{"formula": "tetragonal Co-Ir-Pd-Pt compound Co2IrPd6Pt", "sg": "P4/mmm, tetragonal", "case": "double counting: fixed, kelvin: 600", "xc": "r²SCAN+DMFT at 600 K with a fixed double counting", "minimum of the magnetic-ion character at the VBM and at the CBM (DMFT, 0 if gapless or if the gap is set by a wide band) [%]": 0.00}
{"formula": "triclinic Mn8BeCa7Te8O48", "sg": "P1, triclinic", "xc": "r²SCAN+U", "V/N [Å³ per atom]": 12.3}
{"formula": "triclinic indium vanadate", "sg": "P-1, triclinic", "xc": "DFT-HSE06", "calculated E_g (direct) [eV]": 4.86}
{"formula": "cubic iron rhodium sulfide FeRh2S4", "sg": "Fd-3m, cubic", "xc": "r²SCAN+rVV10", "ρ [g cm⁻³]": 5.42, "energy relative to competing phases [meV per atom]": 9, "cohesive energy E_c [eV/atom]": 4.73}
{"formula": "Hg2Ru2O7", "sg": "Fd-3m", "xc": "DFT-HSE06", "calculated band gap E_g [eV]": 1.09}
{"formula": "cubic Bi2Rb2Si3O12", "sg": "P2_13, cubic", "xc": "DFT-r2SCAN", "ΔH_f [eV/atom]": -2.08}
{"formula": "triclinic BeMg15Si16As24P8", "sg": "P1, triclinic", "xc": "r²SCANh", "ΔH_f [eV/atom]": -0.44}
{"formula": "Li4Ta3W4Re3N16", "sg": "Amm2", "xc": "DFT-PBEsol", "ΔH_f [eV/atom]": -0.87}
{"formula": "triclinic Ba15V32Sb2O128Se15", "sg": "P1, triclinic", "xc": "DFT-HSE06", "calculated band gap E_g [eV]": 1.69}
{"formula": "orthorhombic germanium monoselenide", "xc": "an optimally tuned hybrid (PBE-based, with a spin-orbit correction)", "calculated E_g^dir − E_g (optimally tuned hybrid) [eV]": 0.00}
{"formula": "hexagonal scandium nickel boride Sc3Ni7B2", "sg": "P6_3/mmc, hexagonal", "case": "(10-11) facet, spin polarisation off", "xc": "DFT-r2SCAN", "surface energy per unit area [J/m2]": 2.30}
{"formula": "alpha-Bi4Rh", "case": "(211) facet", "xc": "r²SCAN+rVV10", "work function φ [eV]": 3.93}
{"formula": "orthorhombic As2Se2S", "sg": "Pnma, orthorhombic", "xc": "r²SCAN+D4", "magnetic moment per atom [μ_B/atom]": 0.00}
{"formula": "trigonal cesium lithium lutetium oxide Cs2Li3Lu9O16", "sg": "P-3m1, trigonal", "xc": "DFT-r2SCAN", "V/N [Å³ per atom]": 15.6}
{"formula": "trigonal Mg4Cu6BiSbO12", "sg": "P-31m, trigonal", "xc": "DFT-HSE06", "calculated E_gap with SO coupling [eV]": 1.23}
{"formula": "tetragonal calcium yttrium selenide CaY2Se4", "sg": "I-42d, tetragonal", "xc": "DFT-HSE06", "calculated E_g (direct) [eV]": 2.62}
{"formula": "cubic potassium magnesium ruthenium fluoride K8Mg7RuF24", "sg": "Pm-3m, cubic", "xc": "r²SCAN+rVV10", "V/N [Å³ per atom]": 12.6}
{"formula": "hexagonal magnesium cadmium sulfide Mg3Cd4S7", "sg": "P6_3, hexagonal", "xc": "DFT-r2SCAN", "ΔH_f [eV/atom]": -1.18}
{"formula": "tetragonal CdLi2SiTe4", "sg": "I-4, tetragonal", "case": "start: r²SCAN", "xc": "G0W0 from r²SCAN", "smallest direct quasiparticle gap from G0W0 on top of r2SCAN [eV]": 3.15, "offset of the smallest direct gap above the band gap in G0W0 starting from r2SCAN [eV]": 0.19}
{"formula": "BeSnF4", "sg": "R3", "xc": "r²SCAN+rVV10", "magnetic moment per atom [μ_B/atom]": 0.00}
{"formula": "Heusler GaHfCo2", "xc": "DFT-r2SCAN", "shear elastic modulus [GPa]": 96, "E [GPa]": 241}
{"formula": "Sr3LaZr4AsO11", "sg": "P21", "xc": "DFT-r2SCAN", "ΔH_f [eV/atom]": -3.39}
{"formula": "CsCuTiSeS2", "sg": "C2221", "xc": "r²SCAN+rVV10", "V/N [Å³ per atom]": 26.6}
{"formula": "tetragonal samarium platinum germanide SmPt3Ge", "sg": "P4mm, tetragonal", "case": "(111) facet", "xc": "RPBE", "RPBE E_ads(CO2, molecular) [eV]": -0.21}